Calculated properties

[PBEsol] Si: silicon with 1 C and 3 O added, and 1 Si removed, structure 1d1a78: energy from the start = -0.19 eV